{"formula": "regular O atom near the interface of SiO2 on Si0.75Ge0.25(001) strained to Si", "case": "0.2 Å into the Si0.75Ge0.25 from interface 2, total charge +1, reaction: H in a bond of the channel → H on the interface's O", "xc": "r²SCAN + harmonic transition-state theory", "remark": "one path at one site in one model; more than one step, with one saddle converged; only H's modes are counted; no tunnelling; not checked against measurements", "hydrogen-to-deuterium isotope effect on the forward reaction rate at 125 °C": 2.6, "hydrogen-to-deuterium isotope effect on the forward reaction rate at 400 °C": 1.8, "k_r,H/k_r,D at 125 °C": 5.8, "k_r,H/k_r,D at 400 °C": 2.8}
{"formula": "oxygen vacancy near the Si4O5N2/Si(001) interface", "case": "1.9 Å into the amorphous Si4O5N2 from interface 1, total charge 0, reaction: Si-Si + HF → Si-F + H-Si", "xc": "r²SCAN + harmonic transition-state theory", "remark": "one path at one site in one model; only H's modes are counted; no tunnelling; not checked against measurements", "hydrogen-to-deuterium isotope effect on the forward reaction rate at 125 °C": 3.0, "hydrogen-to-deuterium isotope effect on the forward reaction rate at 400 °C": 2.1, "k_r,H/k_r,D at 125 °C": 2.8, "k_r,H/k_r,D at 400 °C": 1.9}
{"formula": "dangling bond on a Ge atom back-bonded to three O atoms near the interface between nitrided GeO2 and Ge(001)", "case": "5.1 Å into the amorphous GeO2 from interface 1, total charge 0, reaction: Ge• + H2O → Ge-OH + H", "xc": "r²SCAN + harmonic transition-state theory", "remark": "one path at one site in one model; the released atom ends up bonded, not free; only H's modes are counted; no tunnelling; not checked against measurements", "hydrogen-to-deuterium isotope effect on the forward reaction rate at 125 °C": 5.9, "hydrogen-to-deuterium isotope effect on the forward reaction rate at 400 °C": 2.9, "k_r,H/k_r,D at 125 °C": 2.1, "k_r,H/k_r,D at 400 °C": 1.7}
{"formula": "Ga dangling bond (back-bonds to two As and one O) near Al2O3 on In0.5Ga0.5As(001) with a cation-terminated surface", "case": "0.5 Å into the In0.5Ga0.5As from interface 2, the lower cation-terminated (001) face of In0.5Ga0.5As against Al2O3, total charge 0, reaction: Ga• + H2S → Ga-SH + H", "xc": "r²SCAN + harmonic transition-state theory", "remark": "one path at one site in one model; the released atom ends up bonded, not free; only H's modes are counted; no tunnelling; not checked against measurements", "hydrogen-to-deuterium isotope effect on the forward reaction rate at 125 °C": 3.7, "hydrogen-to-deuterium isotope effect on the forward reaction rate at 400 °C": 2.2}
{"formula": "SiO2/Si0.5Ge0.5(001) strained to Si", "case": "Si dangling bond (backed by two Si and one Ge, a centre of the Pb family) near the interface, 0.9 Å into the Si0.5Ge0.5 from interface 1, total charge 0, reaction: Si• + HCl → Si-Cl + H", "xc": "r²SCAN + harmonic transition-state theory", "remark": "one path at one site in one model; a route with other bond changes is lower; the released atom ends up bonded, not free; only H's modes are counted; no tunnelling; not checked against measurements", "hydrogen-to-deuterium isotope effect on the forward reaction rate at 125 °C": 3.7, "hydrogen-to-deuterium isotope effect on the forward reaction rate at 400 °C": 2.2}
{"formula": "regular Si-O bond near the interface of SiO2 on the polar faces of GaN", "case": "1.3 Å into the amorphous SiO2 from interface 1, the Ga face, (0001), of GaN against SiO2, total charge 0, reaction: among the atoms of Si-O + HCl, a step that breaks O-H and forms O-H", "xc": "r²SCAN + harmonic transition-state theory", "remark": "one path at one site in one model; a more direct path may be much lower; only H's modes are counted; no tunnelling; not checked against measurements", "hydrogen-to-deuterium isotope effect on the forward reaction rate at 125 °C": 2.9, "hydrogen-to-deuterium isotope effect on the forward reaction rate at 400 °C": 2.0, "k_r,H/k_r,D at 125 °C": 3.0, "k_r,H/k_r,D at 400 °C": 2.1}
{"formula": "Si_2O≡Si dangling bond near the Si(001)/HfSiO4 interface", "case": "0.7 Å into the Si from interface 1, the upper (001) face of Si against HfSiO4, total charge 0, reaction: Si-H + HCl → Si-Cl + H2", "xc": "r²SCAN + harmonic transition-state theory", "remark": "one path at one site in one model; only H's modes are counted; no tunnelling; not checked against measurements", "hydrogen-to-deuterium isotope effect on the forward reaction rate at 125 °C": 1.5, "hydrogen-to-deuterium isotope effect on the forward reaction rate at 400 °C": 1.4}
{"formula": "O vacancy near the SiO2/Si(001) interface (model 3)", "case": "2.0 Å into the amorphous SiO2 from interface 1, total charge +1, reaction: among the atoms of Si-H-Si, a step that breaks Si-H and forms Si-Si and O-H", "xc": "r²SCAN + harmonic transition-state theory", "remark": "one path at one site in one model; a more direct path may be much lower; only H's modes are counted; no tunnelling; not checked against measurements", "hydrogen-to-deuterium isotope effect on the forward reaction rate at 125 °C": 1.9, "hydrogen-to-deuterium isotope effect on the forward reaction rate at 400 °C": 1.6}